DFT results

SiSO (#24) by GAM (remark: doubtful: the cell and its end members may not have kept one structure) → SiS₂–SiO₂ mixing energy (I4̄2d endmembers as reference) 95.10 meV/atom